## BaO$_{3}$ [Aea2]
r²SCAN results
maximum phonon wavenumber: 916 1/cm
mean phonon frequency: 305 1/cm
first-moment Debye temperature: 586 K
width of the largest phonon bandgap: 190 1/cm
energy of zero-point lattice vibrations: 56.8 meV atom⁻¹
heat capacity per unit mass at constant volume and 298 K: 0.434 J g⁻¹ K⁻¹

## KH$_{2}$C$_{10}$O$_{8}$S$_{4}$ [P$\bar{1}$]
r²SCAN results
maximum phonon wavenumber: 1786 1/cm
mean phonon frequency: 663 1/cm
first-moment Debye temperature: 1272 K
width of the largest phonon bandgap: 114 1/cm
energy of zero-point lattice vibrations: 123.4 meV atom⁻¹
heat capacity per unit mass at constant volume and 298 K: 0.820 J g⁻¹ K⁻¹

## CaMo$_{2}$O$_{4}$ [Fd$\bar{3}$m]
r2SCAN+U results
maximum phonon wavenumber: 615 1/cm
highest LO phonon frequency at Γ: 615 1/cm
mean phonon frequency: 340 1/cm
first-moment Debye temperature: 653 K
width of the largest phonon bandgap: 38 1/cm
energy of zero-point lattice vibrations: 63.3 meV atom⁻¹

## H$_{4}$IN phase III
r2SCAN+rVV10 results
maximum phonon wavenumber: 3301 1/cm
highest LO phonon frequency at Γ: 3301 1/cm
mean phonon frequency: 1232 1/cm
first-moment Debye temperature: 2364 K
width of the largest phonon bandgap: 1457 1/cm
energy of zero-point lattice vibrations: 229.2 meV atom⁻¹
experiment: H4IN (NaCl structure, Fm-3m): Debye temperature 119 K (from elastic constants, from measured elastic constants)

## Nb5N6 [P63/mcm]
r²SCAN results
maximum phonon wavenumber: 666 1/cm
mean phonon frequency: 391 1/cm
first-moment Debye temperature: 751 K
width of the largest phonon bandgap: 112 1/cm
energy of zero-point lattice vibrations: 72.8 meV atom⁻¹
heat capacity per unit mass at constant volume and 298 K: 0.366 J g⁻¹ K⁻¹

## ordered Ba$_{0.5}$Sr$_{0.5}$Fe$_{2}$O$_{4}$ [P$\bar{3}$1m]
r2SCAN+U results
maximum phonon wavenumber: 841 1/cm
highest LO phonon frequency at Γ: 832 1/cm
mean phonon frequency: 323 1/cm
first-moment Debye temperature: 620 K
width of the largest phonon bandgap: 134 1/cm
energy of zero-point lattice vibrations: 60.1 meV atom⁻¹

## AgAlP$_{2}$S$_{6}$ [C2]
r2SCAN+rVV10 results
maximum phonon wavenumber: 592 1/cm
highest LO phonon frequency at Γ: 584 1/cm
mean phonon frequency: 265 1/cm
first-moment Debye temperature: 508 K
width of the largest phonon bandgap: 88 1/cm
energy of zero-point lattice vibrations: 49.3 meV atom⁻¹

## ordered In$_{0.25}$Ga$_{0.75}$Se [P6$_{3}$mc]
r2SCAN+rVV10 results
maximum phonon wavenumber: 303 1/cm
mean phonon frequency: 154 1/cm
first-moment Debye temperature: 295 K
width of the largest phonon bandgap: 19 1/cm
energy of zero-point lattice vibrations: 28.6 meV atom⁻¹
heat capacity per unit mass at constant volume and 298 K: 0.295 J g⁻¹ K⁻¹

## C$_{3}$H$_{4}$KN$_{7}$O [P2$_{1}$]
r2SCAN+rVV10 results
maximum phonon wavenumber: 3509 1/cm
highest LO phonon frequency at Γ: 3509 1/cm
mean phonon frequency: 940 1/cm
first-moment Debye temperature: 1803 K
width of the largest phonon bandgap: 1146 1/cm
energy of zero-point lattice vibrations: 174.7 meV atom⁻¹

## CdF$_{6}$Pd [R$\bar{3}$]
r²SCAN results
maximum phonon wavenumber: 653 1/cm
highest LO phonon frequency at Γ: 649 1/cm
mean phonon frequency: 287 1/cm
first-moment Debye temperature: 551 K
width of the largest phonon bandgap: 204 1/cm
energy of zero-point lattice vibrations: 53.4 meV atom⁻¹

## AuCaSbSr [F$\bar{4}$3m]
r2SCAN+rVV10 results
maximum phonon wavenumber: 195 1/cm
highest LO phonon frequency at Γ: 169 1/cm
mean phonon frequency: 95 1/cm
first-moment Debye temperature: 182 K
width of the largest phonon bandgap: 10 1/cm
energy of zero-point lattice vibrations: 17.7 meV atom⁻¹

## GeO$_{9}$Rb$_{2}$Si$_{3}$ [P6$_{3}$/m]
r²SCAN results
maximum phonon wavenumber: 1181 1/cm
mean phonon frequency: 460 1/cm
first-moment Debye temperature: 882 K
width of the largest phonon bandgap: 171 1/cm
energy of zero-point lattice vibrations: 85.5 meV atom⁻¹
heat capacity per unit mass at constant volume and 298 K: 0.534 J g⁻¹ K⁻¹